First-principles data

Task: estimate the PET-OMAD-S (machine-learned potential) result for the (110) surface plane of Ru2NbTi (space group P4/mmm, tetragonal) (4.3 Å film).
Answer: surface energy γ 2.19 J/m^2

Task: estimate the DFT-r2SCAN result for Ti6In2N (space group P4/mmm).
Answer: mean density of states in a window of roughly ±0.4 eV centred on EF 1.077 states/eV per atom

Task: estimate the PET-OMat-S (machine-learned potential) result for the (110) surface of Au3Ag2 (space group I4/mmm) (4.0 Å film).
Answer: surface energy γ 0.88 J/m^2

Task: estimate the HSE03 result for the (11-20) surface plane of PtSrBa (space group P3m1, trigonal) (4.4 Å film).
Answer: ionization potential (IP) 2.39 eV

Q: What does r2SCAN+D3(BJ) give for a nanosheet of TaO2I (space group Cmcm, orthorhombic) (2 layers)?
A: The ionization potential (IP) is 5.78 eV.

Task: estimate the DFT-PBEsol result for Co3AuN (space group Pm-3m).
Answer: net magnetization 0.84 μB per atom

Q: What does optB86b-vdW give for a (10-10) surface slab of AuPdSb2 (about 15 Å thick)?
A: The mean density of states in a window of roughly ±0.2 eV centred on EF is 0.462 states/eV per atom.

Q: What does DFT-r2SCAN give for the (110) surface of In5S7 (space group C2/m) (3.6 Å film)?
A: The work function Φ is 5.00 eV.

Q: What does r2SCAN+SOC give for the (110) surface plane of W2VSi6 (space group I4/mmm, tetragonal) (6.7 Å film)?
A: The mean density of states in a window of roughly ±0.2 eV centred on EF is 0.730 states/eV per atom.

Q: What does PET-OMAD-S (machine-learned potential) give for the neutral B(i) defect in AlB7P6As2 (space group P3m1, trigonal) (48-atom cell, from the pure elements)?
A: The formation energy E_f is 0.97 eV.

Task: estimate the DFT-HSE06 result for the (110) surface plane of ordered Ba0.5Sr0.5Te (space group P4/mmm, tetragonal) (6.8 Å film).
Answer: ionization potential (IP) 4.88 eV

Q: What does mBEEF give for the (010) surface of WIrRh (space group P21/m) (6.5 Å film) (remark: doubtful: it includes the strain energy of another functional's geometry)?
A: The surface energy γ is 2.72 J/m^2.

Task: estimate the DFT-PBEsol result for the Ge(C) defect (next to 1 H) in LiC2HO2 (space group P-1, triclinic) (1 in 12).
Answer: cell length a 3.317 Å, unit-cell edge length b 4.939 Å, c lattice constant 7.724 Å, average distance from the impurity site to its closest neighbour 1.523 Å and volumetric strain based on volume per atom 4.642 %

Q: What does MS-PBEl give for the Sn(Bi) defect in BiAl2Pd9 (space group P4/mmm, tetragonal) (1 in 4) (remark: doubtful: it includes the strain energy of another functional's geometry)?
A: The substitution energy E_sub is -0.88 eV.

Task: estimate the rev-vdW-DF2 result for the (001) surface plane of Zn5CuHf6 (space group Immm, orthorhombic) (13.8 Å film).
Answer: mean density of states in a window of roughly ±0.2 eV centred on EF 0.785 states/eV per atom

Q: What does DFT (LDA) give for the Zn(Pd) defect (site 4 of 4) in Pd7Pt4Rh (space group P-3m1, trigonal) (3.57% Zn)?
A: The mean density of states in a window of roughly ±0.4 eV centred on EF is 1.601 states/eV per atom.